r2SCAN gives the calcium magnesium nitride CaMg<sub>2</sub>N<sub>2</sub> in P-3m1, #164 a m* (hole polaron) of 2.1 mₑ.

r2SCAN+rVV10 shifted to the HSE06 gap predicts that FrHgPo in Immm, #71 has a direct-transition absorption onset at α = 10 × 10⁴ cm⁻¹ of 1.44 eV.

r2SCAN+rVV10 with HSE06 band edges predicts that a film of Im-3m Ra (110) on I-43d Bi<sub>4</sub>Ge<sub>3</sub>O<sub>12</sub> (110) (remark: this method failed a lab check: a barrier's change between two metals on one substrate) has an electron Schottky barrier of 0.74 eV.

HSE06 + spin-orbit coupling predicts that grumiplucite (Bi<sub>2</sub>HgS<sub>4</sub>) has a Seebeck coefficient at zero doping and 600 K with 1/τ(E) ∝ DOS(E) of -888 μV/K.

r2SCAN predicts that the cesium platinum mercury hydride Cs<sub>2</sub>PtHgH<sub>6</sub> in P-3m1, #164 has an electric field gradient V<sub>zz</sub> at Hg of -12.9 ×10²¹ V/m² and an EFG asymmetry parameter η at the Hg site of 0.00.

r2SCAN gives Hf<sub>3</sub>CuAu<sub>2</sub>Zn<sub>3</sub> intermetallic in P-62m, #189 an electric field gradient V<sub>zz</sub> at Au of 24.8 ×10²¹ V/m², an EFG asymmetry parameter η at the Au site of 0.00, an unsigned quadrupole coupling constant (QCC) of Au of 328 MHz and an Au NQR frequency ν<sub>NQR</sub> (highest line) of 164 MHz.

r2SCAN+rVV10 gives bilayer ZnIn2S4 (group 186) (remark: this method failed a lab check: work of separation) a work of adhesion (W<sub>ad</sub>) of 0.288 J m-2.

r2SCAN+rVV10 and r2SCAN gives the silver magnesium aluminum telluride AgMg<sub>2</sub>AlTe<sub>4</sub> in I-42m, #121 a m* (hole polaron) of 0.87 mₑ.

r2SCAN+rVV10 gives the 197Au Mössbauer spectrum of AuBi in P63/mmc a QS(Au) of -1.25 mm/s, an electric field gradient V<sub>zz</sub> at Au of -11.8 ×10²¹ V/m² and an EFG asymmetry parameter η at the Au site of 0.00.

r2SCAN predicts that NiRu in Pmmn has a site-averaged Ni spin moment (incl. induced contributions) of 0.37 μB.

r2SCAN gives the potassium samarium iridium oxide K<sub>2</sub>Sm<sub>2</sub>IrO<sub>7</sub> in R-3c, #167 an unsigned quadrupole coupling constant (QCC) of Ir of 147 MHz and an Ir NQR frequency ν<sub>NQR</sub> (highest line) of 73.6 MHz.

r2SCAN gives Sc<sub>2</sub>CoAuGa<sub>4</sub> intermetallic in Amm2, #38 an electric field gradient V<sub>zz</sub> at Au of 15.8 ×10²¹ V/m² and an EFG asymmetry parameter η at the Au site of 0.45.

HSE06 + spin-orbit coupling gives Ca<sub>3</sub>Pb intermetallic in Pm-3m, #221 an intrinsic Seebeck coefficient at room temperature of -18 μV/K, an intrinsic Seebeck coefficient at 600 K of -39 μV/K and an intrinsic Seebeck coefficient at 900 K of -56 μV/K.

r2SCAN+rVV10 gives the barium iridium silicide BaIrSi in P4/nmm, #129 a density of states at the Fermi energy of 0.44 per eV per atom.

r2SCAN+rVV10 predicts that the thallium bismuth mercury telluride TlBiHgTe<sub>3</sub> in Cmcm, #63 has an electric field gradient V<sub>zz</sub> at Hg of -12.0 ×10²¹ V/m², an EFG asymmetry parameter η at the Hg site of 0.90, an unsigned quadrupole coupling constant (QCC) of Hg of 112 MHz and a Hg NQR frequency ν<sub>NQR</sub> (highest line) of 63.1 MHz.

r2SCAN+rVV10 gives BaYGa intermetallic in Cmcm, #63 a total magnetic moment per atom of 0.00 μB per atom.

r2SCAN + spin-orbit coupling predicts that Fe3GaAl2 in Pmmm has a magnetocrystalline anisotropy constant of 0.0094 MJ/m³.

r2SCAN + spin-orbit coupling gives Mn<sub>2</sub>Fe intermetallic in Cmcm, #63 a μ<sub>orb</sub> of Fe (spins ∥ c) of 0.045 μB and an orbital moment μ<sub>L</sub> of Fe for spins parallel to [1 0.21 0] of 0.046 μB.

r2SCAN gives the 197Au Mössbauer parameters of La<sub>8</sub>CoAu<sub>2</sub> intermetallic in C2/m, #12 a QS(Au) of 2.28 mm/s, an electric field gradient V<sub>zz</sub> at Au of 20.6 ×10²¹ V/m² and an EFG asymmetry parameter η at the Au site of 0.53.

r2SCAN predicts that Mg<sub>4</sub>PdPt intermetallic in C2/m, #12 has an electric field gradient V<sub>zz</sub> at Pt of -2.21 ×10²¹ V/m² and an EFG asymmetry parameter η at the Pt site of 0.86.

r2SCAN gives the strontium bismuth oxide SrBi<sub>2</sub>O<sub>4</sub> in I4<sub>1</sub>, #80 an rms vibrational amplitude of strontium in the c direction at 298 K of 0.109 angstrom, an rms displacement of Sr perpendicular to c at 298 K of 0.117 angstrom, an rms vibrational amplitude of bismuth in the c direction at 298 K of 0.111 angstrom, an rms displacement of Bi perpendicular to c at 298 K of 0.101 angstrom, an rms vibrational amplitude of oxygen in the c direction at 298 K of 0.144 angstrom and an rms displacement of O perpendicular to c at 298 K of 0.128 angstrom.

r2SCAN gives the 119Sn Mössbauer parameters of Y<sub>5</sub>Cu<sub>2</sub>Sn intermetallic in I4/mcm, #140 a Sn Mössbauer isomer shift with respect to CaSnO<sub>3</sub> or SnO<sub>2</sub> of 1.70 mm/s, a QS(Sn) of 0.31 mm/s, an electric field gradient V<sub>zz</sub> at Sn of -3.78 ×10²¹ V/m² and an EFG asymmetry parameter η at the Sn site of 0.00.

r2SCAN gives the 193Ir Mössbauer parameters of Li<sub>2</sub>Ta<sub>2</sub>Ir<sub>2</sub>GaAl in P-4m2, #115 a QS(Ir) of -0.61 mm/s, an electric field gradient V<sub>zz</sub> at Ir of -3.48 ×10²¹ V/m² and an EFG asymmetry parameter η at the Ir site of 0.95.

r2SCAN predicts that the cadmium zinc sulfide Cd<sub>2</sub>ZnS<sub>3</sub> in Imm2, #44 has a root-mean-square displacement of Cd along one axis at 0 K of 0.046 angstrom, a root-mean-square displacement of Zn along one axis at 0 K of 0.049 angstrom and a root-mean-square displacement of S along one axis at 0 K of 0.052 angstrom.

r2SCAN predicts that the 193Ir Mössbauer spectrum of Sc2IrGa6 in Cmmm has a QS(Ir) of 2.05 mm/s, an electric field gradient V<sub>zz</sub> at Ir of 12.3 ×10²¹ V/m² and an EFG asymmetry parameter η at the Ir site of 0.72.

HSE06 gives the As<sub>C</sub>–Ge<sub>C</sub> pair in cubic diamond (C) (remark: As_C–Ge_C(-1) is lower with its parts further apart) a pair binding energy (E<sub>F</sub> at the CBM, positive means attraction) of -1.65 eV.

r2SCAN + spin-orbit coupling gives electrons in C14 HfAl2 in P63/mmc (remark: The undoped crystal's own electrons and holes change the coefficient by 10 μV/K or more up to 10²¹ per cm³ at 300 K, up to 10²¹ at 600 K and up to 10²¹ at 900 K, and the second set's often at heavier doping and lower temperature too. Those values hang on the overlap, and on giving electrons and holes the same relaxation time. HSE06 gives these bands no gap) an absolute Seebeck coefficient S(T = 600 K) at doping level N = 1e+19 cm⁻³ of -6 μV/K.

r2SCAN + spin-orbit coupling predicts that the barium silver bismuth selenide BaAgBiSe<sub>3</sub> in P2<sub>1</sub>/m, #11 (remark: The undoped crystal's own electrons and holes change the coefficient by 10 μV/K or more up to 10¹⁸ per cm³ at 600 K and up to 10¹⁹ at 900 K, and the second set's often at heavier doping and lower temperature too. Those values, of which some even have their sign reversed, hang on the gap, and on giving electrons and holes the same relaxation time. r2SCAN usually makes a gap too narrow. HSE06 gives these bands a gap of 1.00 eV) has an intrinsic S at room temperature along the principal axis with the smallest σ of -972 μV/K and an intrinsic S at T = 600 K along the principal axis with the smallest σ of -282 μV/K.

r2SCAN + spin-orbit coupling predicts that the iron nickel silicide Fe<sub>2</sub>Ni<sub>5</sub>Si in Pbam, #55 has a magnetocrystalline anisotropy constant of 0.16 MJ/m³, a magnetocrystalline anisotropy energy of 0.012 meV per magnetic atom, a magnetocrystalline anisotropy field μ₀H_A of 0.32 T and a hardness parameter κ of 0.36.

r2SCAN predicts that CaIrSn<sub>2</sub> intermetallic in Cmcm, #63 has an electric field gradient V<sub>zz</sub> at Ir of -7.70 ×10²¹ V/m² and an EFG asymmetry parameter η at the Ir site of 0.77.

r2SCAN+rVV10 gives the barium platinum gold antimonide Ba<sub>2</sub>Pt<sub>3</sub>AuSb<sub>4</sub> in P-4m2, #115 an unsigned quadrupole coupling constant (QCC) of Au of 92.1 MHz and an Au NQR frequency ν<sub>NQR</sub> (highest line) of 46.1 MHz.

r2SCAN gives the 197Au Mössbauer spectrum of Sc2Au2Zn15 in R-3m a QS(Au) of 0.29 mm/s, an electric field gradient V<sub>zz</sub> at Au of 2.76 ×10²¹ V/m² and an EFG asymmetry parameter η at the Au site of 0.00.